Computed values

crystal; symmetry; case; functional; remark; result
β-Si3N4; P63/m; Ti on Si's site next to interstitial H, charge -1, atom: Si with 4 N at 1.65 to 1.74 Å, 3.0 Å from the defect; r2SCAN; -; "QTAIM atomic charge of Si in the ground state 3.09 e; Δq_Bader(Si) relative to the pristine bulk 0.01 e"
amorphous InGaZnO_x (In/Ga/Zn molar ratio 2/1/2); -; "O atom (bonded to 2 In, 1 Ga and 1 Zn; 3.86 Å from the defect) at an O vacancy holding one H (charge -1; as H on metal; the missing O was bonded to 3 In and 1 Ga; nearest metals Ga at 1.6 Å, In at 2.2 Å, In at 2.4 Å, In at 2.5 Å and Ga at 3.4 Å)"; LAK on r2SCAN geometries; "such values missed their lab check; a learned potential made the glass; it may ionize in a larger cell; metals trap two of the electrons, and in HSE06 such forms are almost never as stable as charge +1; includes a lasting rearrangement of the glass"; oxygen-17 quadrupolar coupling C_Q 0.89 MHz
gas-phase dissociative ionization e⁻ + Mo(CO)2(CNMe) → Mo(CO)(CNMe) + CO⁺ + 2 e⁻; -; CNMe: methyl isocyanide; ωB97M-V//ωB97X-D3(BJ); "not checked against measurements; a ground state's spin is unsure"; thermochemical reaction threshold ΔE(0 K) 16.55 eV
monoclinic zirconium oxide; P21/c; Ge on the Zr site (Ge_Zr), charge -2, atom: Ge with 3 O at 1.94 to 2.03 Å, part of the defect; r2SCAN; -; QTAIM atomic charge of Ge in the ground state 1.43 e
the third transition state in the aqueous cleavage of the Si-H bond of Si(AsH2)(SiH3)(OH)-H (a cluster model of silicon with arsenic) by F⁻; -; "3 further explicit waters, etchant at 1 mol/L, associative path; at this point: H transfer"; B3LYP-D4/C-PCM; -; "Si–H_LG distance (LG: leaving group) 3.313 Å; imaginary frequency magnitude 1046 cm-1"
Al(CH3CH(CH3)O)I2/γ-TiAl(110) (Al termination); -; -; rev-vdW-DF2; some starts fell apart, so it may be short-lived; "adsorption-induced change in zero-point energy 0.01 eV; adsorbate net charge from Bader charge analysis -1.22 e; adsorption-induced work function shift Δφ for a surface area of 1.37 nm² per adsorbate 0.02 eV; top harmonic vibrational frequency of the adsorbed species 3025 cm-1"
CH2C* on O-precovered Ir(111), 7.8 O nm⁻²; -; 1.03 nm² cell; rev-vdW-DF2; this method missed its lab check on clean surfaces; "formation energy relative to CH4(g) and H2(g) 2.40 eV; change in adsorption energy relative to the clean surface (positive = weaker binding) 1.06 eV"
clean (110) surface of Mo; -; "reaction C5H5* → C5H4* + H* (ligand's decomposition on a metal; following CpH → C5H5* + H), 1.12 nm² cell"; RPBE//r2SCAN+rVV10; not checked against measurements; "net energy change on reaction, ΔE 0.03 eV; reaction energy to the product, at the best site found -0.22 eV"
α-quartz SiO2; P3221; B on Si's site next to interstitial F, charge -1, spin 1/2, about C1 symmetry, nucleus: O with 2 Si at 1.66 to 1.84 Å, part of the defect and with the most spin; PBEsol on HSE06 geometries; -; "Fermi contact hyperfine coupling a_iso of ¹⁷O -7.49 MHz; ¹⁷O axial hyperfine parameter b with A∥ = a + 2b -81.1 MHz; N↑ − N↓ in the atom's Voronoi cell 0.496 electrons"
gas-phase reaction WOF2 → WF2 + O; -; -; r2SCAN+rVV10//PBE0-D3(BJ); "not checked against measurements; spin-orbit coupling is treated only roughly; a ground state's spin is unsure"; ΔH_rxn at 298 K 782.7 kJ/mol
zinc-blende aluminium phosphide; F-43m; Si on the Al site (Si_Al), charge +1, no free-carrier scattering, 1e20 defects/cm³; PBEsol (partly with r2SCAN force constants) + T-matrix and Boltzmann transport; the same calculation in r2SCAN missed its lab check on dopants that give free carriers; lattice thermal conductivity at room temperature with defect scattering from the mass difference only 82.6 W m⁻¹ K⁻¹
amorphous InGaZnO4 (a-InGaZnO4); -; "O atom (bonded to 1 Ga and 3 Zn; 2.87 Å from the defect) at an O vacancy (charge 0; the missing O was bonded to 3 In and 1 Ga; nearest metals Ga at 1.4 Å, In at 1.9 Å, In at 2.2 Å, In at 2.6 Å and Ga at 3.4 Å)"; r2SCAN; "not checked against measurements; a learned potential made the glass; with the core hole its sign may differ"; "initial-state O 1s core-level binding energy shift relative to the O average in the defect-free film 0.26 eV; O 1s binding energy shift without final-state effects, relative to the same atom in the absence of the defect -0.19 eV"
Cl solute at the Σ13(431)[-111] symmetric tilt grain boundary of fcc Cu; -; 1.02 solute atoms per nm²; r2SCAN; this method missed its lab check; E_seg at the most stable site (reference: most stable site in bulk Cu, negative = bound) -1.25 eV
W4 cluster adsorbed on clean AlN(10-10); -; unreacted with the surface; r2SCAN+rVV10; this method missed its lab check; energy of the heaped or upright form less the flat-lying form 0.67 eV
metallic rhodium; Fm-3m; substitutional Co atom (Co_Rh); r2SCAN; -; "relaxation volume in a 216-site supercell -2.0 Å³; distance from the point-defect atom to the closest rhodium atom 2.67 Å; Q_Bader(Co), defect atom 0.50 e; μ_Co of the defect atom (local, > 0 if aligned with the cell moment) 2.14 Bohr magnetons"
diamond-cubic Ge; Fd-3m; interstitial Mn, in the growth that favours it most, with chemical potentials relative to the elements of -0.45 eV for Mn; r2SCAN with HSE06 band edges; "an unsure finite-size correction; a lower state may be missing; the defect may not keep this charge in a larger cell; not checked against measurements"; formation energy E_f of the defect with charge -1 for a Fermi level at the top of the valence band 4.23 eV